DFT results

Within SevenNet-l3i5 (machine-learned potential), Au2V in Immm, #71 (remark: doubtful: it relaxed to a cell whose proportions differ from the given one's by over 8%) is found to have a G_VRH of 26.25 GPa, a Hill Young's modulus EH of 74.17 GPa, a highest Gamma-point phonon wavenumber of the calculated cell of 179.4 cm-1 and a Poisson's ratio (Voigt–Reuss–Hill average) of 0.413.
CaBrCl in P-421m, #113 ((2+2) SL) was studied in GGA-PBEsol, where its average volume per atom equals 30.3 Å^3/atom.
Within LAK, In4SbAs2P in Cm, #8 ((1+1) SL) is found to have a ΔEf of -0.38 eV atom⁻¹.
Within GGA-PBEsol, V8WMo in P4/n, #85 ((2+2) SL) is found to have a DOS within ~0.4 eV of EF of 1.351 states/eV per atom.
Within r²SCAN, Sn2AuCuCa in P2/c, #13 ((2+2) SL) is found to have an average distance d_avg from Cu to the 6 nearest atoms of 2.642 Å and an average distance d_avg from Au to the 6 nearest atoms of 2.752 Å.
Sn2Cr3V3 in R-3, #148 ((2+2) SL) was studied in LDA, where its DOS within ~0.4 eV of EF equals 0.783 states/eV per atom.
Within MACE-MPA-0 (machine-learned potential), GaPtBaGe2 in I4mm, #107 is found to have an average volume per atom of 22.2 Å^3/atom.
Within mBEEF, a 2D form of ZnPbSe2 (2L, θ = 180°, Se-over-hollow registry) (remark: doubtful) is found to have an E_vac − EF of 2.74 eV.
Within HSE06+BSE, Ac2H2ClFI2 in R3m, #160 ((1+1) SL) is found to have a 589 nm refractive index with excitonic contributions included of 2.249.
Measurements on TiB (Pnma) find a formation enthalpy of -160 kJ/mol (298 K). Within r²SCAN, FeB-type TiB is found to have a ΔEf of -0.89 eV atom⁻¹.
Within PET-OMat-S (machine-learned potential), VGeO2 in R-3m is found to have a G_VRH of 40.02 GPa, a Hill Young's modulus EH of 108.4 GPa, an elastic tensor component C11 of 170.0 GPa, an elastic tensor component C12 of 111.7 GPa, an elastic tensor component C13 of 66.47 GPa and an elastic tensor component C33 of 301.5 GPa.
Within GGA-PBEsol, NiFe3 in C2/m, #12 is found to have an average volume per atom of 10.8 Å^3/atom.
Na4SiGeO6 in Cm (2 + 2 superlattice) was studied in r²SCAN, where its ΔEf equals -2.29 eV atom⁻¹.
Within PET-MAD-S 1.6 (machine-learned potential), MgGeSbAs in I212121, #24 ((3+3) SL) is found to have an average volume per atom of 27.9 Å^3/atom.
Al2PtCuCo in Pmm2, #25 ((1+1) SL) was studied in r²SCAN, where its density ρ equals 9.489 g/cc, its average nearest-neighbour interatomic distance equals 2.468 Å, its lattice constant a equals 2.793 Å, its cell parameter along the b axis equals 3.528 Å, its lattice parameter c equals 13.20 Å and its average distance d_avg from Cu to the 12 nearest atoms equals 2.661 Å.
Ca2Sn4Se3S3 in P2/c (2 + 2 superlattice) was studied in r²SCAN, where its average volume per atom equals 25.9 Å^3/atom.